gas-phase dissociative ionization e⁻ + TeH(OtBu) → Te(OtBu) + H⁺ + 2 e⁻ | PBE0-D3(BJ)//ωB97X-D3(BJ) (remark: not checked against measurements) | reaction threshold energy from thermochemistry at 0 K 16.16 eV
gas-phase ion-pair formation e⁻ + La(NMe2)2(OH) → La(NMe2)(OH)⁺ + NMe2⁻ + e⁻ | PBE0-D3(BJ)//ωB97X-D3(BJ) (remark: not checked against measurements) | reaction threshold energy from thermochemistry at 0 K 7.52 eV
gas-phase dissociative ionization e⁻ + Te(NMe2) → Te + NMe2⁺ (rearranged) + 2 e⁻ | CCSD(T)//ωB97X-D3(BJ) (remark: not checked against measurements) | reaction threshold energy from thermochemistry at 0 K 7.58 eV
gas-phase NbF5⁺ production via e⁻ + NbF5(PH3) → NbF5⁺ + PH3 + 2e⁻ | CCSD(T)//ωB97X-D3(BJ) (remark: not checked against measurements) | reaction threshold energy from thermochemistry at 0 K 13.80 eV